Calculated properties

| formula | space group | functional | mean on site force constant (N) [N/m] | mean on site force constant (H) [N/m] |
|---|---|---|---|---|
| NH3 | P213 | r²SCAN+rVV10 | 767 | 267 |